{"formula": "La2Fe3 (10-10)", "sg": "P-3m1, #164", "case": "slab thickness = 10.5 Å", "xc": "HSE06", "remark": "doubtful", "vacuum work function [eV]": 3.0}
{"formula": "In2PbF4", "case": "neutral lead antisite on the indium site in a sheet, 28-atom simulation cell", "xc": "HSE06", "remark": "doubtful", "vacuum work function [eV]": 2.6}
{"formula": "ScCr6Ge6", "sg": "P6/mmm", "case": "(10-11) surface, 7.6 Å film", "xc": "r²SCAN", "remark": "doubtful: the cells may be in different spin or electronic states, so their differences needn't come from the stated change", "vacuum work function [eV]": 4.6}
{"formula": "W2Si3Ge", "sg": "Amm2", "case": "(010) surface, 6.9 Å film", "xc": "optB88-vdW", "vacuum work function [eV]": 4.5}
{"formula": "HfTiTe4", "sg": "P2/m, #10", "case": "ultrathin sheet, 2-layer", "xc": "optB86b-vdW", "vacuum work function [eV]": 5.0}
{"formula": "Hf2ZnIn", "case": "(110) film, about 8 Å thick, with Al for the outermost In", "xc": "LDA", "vacuum work function [eV]": 3.6}
{"formula": "Zr4NiCu (101)", "sg": "P4/mcc, #124", "case": "slab thickness = 8.0 Å", "xc": "PBEsol", "vacuum work function [eV]": 3.6}
{"formula": "Ca2Ir2InSn3 (010)", "sg": "Cm, #8", "case": "slab thickness = 6.5 Å", "xc": "PBEsol", "vacuum work function [eV]": 3.9}
{"formula": "Y3C (010)", "sg": "Immm, #71", "case": "slab thickness = 5.0 Å", "xc": "r²SCAN", "vacuum work function [eV]": 2.7}
{"formula": "monoclinic Ni3Se4 (001)", "case": "slab thickness = 5.3 Å", "xc": "PBEsol", "vacuum work function [eV]": 5.2}
{"formula": "HfZrZn4", "case": "(100)-oriented film, ~8 Å thick ({11-20} of the parent hexagonal lattice), outermost Zn replaced by Hg", "xc": "optB88-vdW", "vacuum work function [eV]": 4.2}
{"formula": "LaPtAuGa2 (110)", "sg": "P4/nmm, #129", "case": "slab thickness = 8.7 Å", "xc": "PBEsol", "vacuum work function [eV]": 4.0}
{"formula": "ZrRhPdAl (100)", "sg": "I-4m2, #119", "case": "slab thickness = 4.1 Å", "xc": "PBEsol", "vacuum work function [eV]": 3.6}
{"formula": "Sc2SnN", "case": "(11-20)-oriented film, slab thickness of about 10 Å, indexed in the ordered cell, Sc atoms nearest the surface replaced with Lu", "xc": "r²SCAN", "vacuum work function [eV]": 3.1}
{"formula": "ZrCuGe (001)", "sg": "Pnma, #62", "case": "slab thickness = 3.7 Å", "xc": "HISS", "vacuum work function [eV]": 3.4}
{"formula": "NbGe2 (0001)", "sg": "P6422, #181", "case": "slab thickness = 11.3 Å", "xc": "HSE12", "vacuum work function [eV]": 4.4}
{"formula": "Au2CuSn3", "sg": "P6322", "case": "(11-20) surface, 7.4 Å film", "xc": "HISS", "vacuum work function [eV]": 4.4}
{"formula": "TiMo2 (10-11)", "sg": "P-3m1, #164", "case": "slab thickness = 8.9 Å", "xc": "LDA", "vacuum work function [eV]": 4.1}
{"formula": "ScZrZn3", "case": "(010)-oriented film, around 13 Å in thickness, indices relative to the ordered structure's axes", "xc": "r²SCAN", "vacuum work function [eV]": 3.0}
{"formula": "MoB-type WB (100)", "case": "slab thickness = 7.8 Å", "xc": "HSE06", "vacuum work function [eV]": 4.7}
{"formula": "RuGeSi (001)", "sg": "P4/nmm, #129", "case": "slab thickness = 5.4 Å", "xc": "mBEEF", "vacuum work function [eV]": 5.1}
{"formula": "Zr2TiGe2 (100)", "sg": "P4/mbm, #127", "case": "slab thickness = 10.4 Å", "xc": "OFR2", "vacuum work function [eV]": 3.5}
{"formula": "HfTaNb2S8", "case": "selenium replacing sulfur (next to 2 Nb and 1 Ta) in a sheet, 1 of 24 replaced", "xc": "PBEsol", "vacuum work function [eV]": 5.5}
{"formula": "V4Cr3 (010)", "sg": "Cm, #8", "case": "slab thickness = 4.3 Å", "xc": "HSE06", "vacuum work function [eV]": 3.6}
{"formula": "Sr2BiF2", "case": "(101)-oriented film, around 8 Å in thickness, indices relative to the ordered structure's axes", "xc": "HSE06", "remark": "doubtful: this k-mesh is coarse for a metal", "vacuum work function [eV]": 2.1}
{"formula": "LaRhGe2 (001)", "sg": "Cmcm, #63", "case": "slab thickness = 4.3 Å", "xc": "r2SCAN+D3(BJ)-ATM", "vacuum work function [eV]": 4.0}
{"formula": "Ti3Al7 (110)", "sg": "C2/m, #12", "case": "slab thickness = 15.0 Å", "xc": "HSE06", "vacuum work function [eV]": 4.0}
{"formula": "HfTiN2 (11-20)", "sg": "R-3m, #166", "case": "slab thickness = 9.3 Å", "xc": "r2SCAN+SOC", "vacuum work function [eV]": 2.9}
{"formula": "In2AlPAs2 (10-10)", "sg": "P-3m1, #164", "case": "slab thickness = 10.0 Å", "xc": "PBEsol", "vacuum work function [eV]": 4.4}
{"formula": "Zr2PdH2", "case": "(100) film, about 8 Å thick", "xc": "SOGGA", "vacuum work function [eV]": 3.9}
{"formula": "YSc4Ir5 (101)", "sg": "P4/mmm, #123", "case": "slab thickness = 9.5 Å", "xc": "LDA", "remark": "doubtful", "vacuum work function [eV]": 3.1}
{"formula": "V2Mo5 (001)", "sg": "C2/m, #12", "case": "slab thickness = 20.4 Å", "xc": "r²SCAN", "vacuum work function [eV]": 3.7}